Computed values

| Compound | Space group | Method | ΔHf [eV atom⁻¹] |
|---|---|---|---|
| Hf2ZrWNi2Si6 | Cm | DFT-r2SCAN | -0.40 |